H_i point defect near the interface of a-Y2O3 on a-SiO2, depth of 2.0 Å in amorphous SiO2 from interface 1, 1 O neighbor(s) in charge state +1, 1 Si neighbor(s) in charge state -1 by r2SCAN (remark: one site in one model; shallow levels aren't counted; includes a wider rearrangement of the stack) => stable charge with the Fermi level at the VBM of amorphous Y2O3 1 e, stable charge with the Fermi level at the CBM of amorphous Y2O3 -1 e